Calculations on ScAlCl6 [R3, No. 146] with PET-OMat-S+D3(BJ) (machine-learned potential) yield a ΔH_f of -2.12 eV per atom.

Calculations on ordered PbSi1.5Ge2.5 [Imm2, No. 44] with PBEsol yield a density of states N(E) averaged over approximately E_F ± 0.4 eV of 0.133 states/eV per atom and a mixing enthalpy with respect to Imm2 PbSi4 and Imm2 PbGe4 of -4.345 meV atom⁻¹.

With LDA, we obtain for a neutral vacancy on the nitrogen sublattice (next to 2 Sc and 4 Y) in YScN2 [Pmmm, No. 47] (periodic cell with 24 atoms) a computed largest E_g near the Fermi energy of 0.219 eV and a computed highest occupied to lowest unoccupied eigenvalue gap of 0.000 eV.

With TASK, we obtain for ordered Zn0.5Mg0.5S0.75Se0.25 [Pmm2, No. 25] a computed band gap of 4.03 eV.

With PBEsol, we obtain for the (11-20) surface of Co4NiAl3 [R3m] (6.5 Å film) a net spin moment of 0.73 Bohr magnetons per atom.

Calculations on Ti6CrMn3Ir2 [Amm2, No. 38] with PBEsol yield a computed band gap of 0.00 eV.

Calculations on La2Rh4AuAs3 [P-4m2, No. 115] with r²SCAN yield a lattice parameter a of 4.242 Å and a c-axis length of 10.51 Å.

Calculations on a neutral vacancy on the iridium sublattice in Ca2IrRh3 [R-3m, No. 166] (periodic cell with 24 atoms) with PBEsol (remark: doubtful: the average over energy may be far from the value at the Fermi level itself, and can even change the other way) yield a density of states N(E) averaged over approximately E_F ± 0.4 eV of 1.021 states/eV per atom.

Calculations on InFeIr2O7 [Imma, No. 74] with PBEsol+SOC (remark: not the ground state) yield a density of states N(E) averaged over approximately E_F ± 0.4 eV of 0.622 states/eV per atom, a largest atomic spin magnetic moment of 3.657 Bohr magnetons and a largest magnitude of the atomic orbital moment μ_L of 0.065 Bohr magnetons.

Calculations on the (110) face of ZnPo [F-43m, No. 216] (thickness t = 6.7 Å) with HSE06 yield an E_vac − E_CBM of 3.52 eV.

With HSE06, we obtain for Ni substituting for Ag (site 3 of 4) in Ag2Cu3In [P3m1] (1 in 16) (remark: doubtful: it includes the strain energy of another functional's geometry) a ΔE_sub of 0.66 eV.

With PBEsol, we obtain for Ag2Au6Ga2Sb [Cm, No. 8] (remark: doubtful) a mixing enthalpy with respect to C2/m Au8Ga2Sb and C2/m Ag8Ga2Sb of -22.44 meV atom⁻¹.

Calculations on the (010) face of ordered Mg0.25Cd0.25Zn0.5Se [Cm, No. 8] (thickness t = 6.2 Å) with r2SCAN+D3(BJ)-ATM yield an E_vac − E_CBM of 3.59 eV.

Calculations on the (101) face of ZnSe [P4_2/mnm, No. 136] (thickness t = 10.4 Å) with HSEsol yield a computed lowest direct band-gap energy E_dir of 2.868 eV. In experiments on bulk ZnSe (cubic, F-43m), the band gap is 2.67 eV (300 K).

Calculations on the (010) face of CsZnInP2 [C2/m, No. 12] (thickness t = 6.2 Å) with HSE06 yield an E_vac − E_CBM of 3.37 eV.

Calculations on Co3Pd2 [P-6m2, No. 187] with r²SCAN yield a density of states N(E) averaged over approximately E_F ± 0.4 eV of 0.885 states/eV per atom, a spin polarization near the Fermi level of -67.35 % and a largest atomic spin magnetic moment of 2.216 Bohr magnetons.